DFT results

compound & symmetry & case & theory & remark & relative formation energy of P (most stable site = 0) [eV] \\
\hline
cubic metallic silver & No. 225 & substitutional P & DFT-PBEsol & not checked against measurements & 0.00 \\
cubic elemental rhodium & No. 225 & substitutional P & DFT-PBEsol & not checked against measurements & 0.00 \\